{"compound": "Fe3 Ge1 Pb2", "space_group": "P6̄m2", "method": "DFT (r2SCAN)", "remark": "doubtful: it includes the strain energy of another functional's geometry", "alloy formation enthalpy from the P6/mmm parent compounds FeGe and FePb [meV atom⁻¹]": 28.34}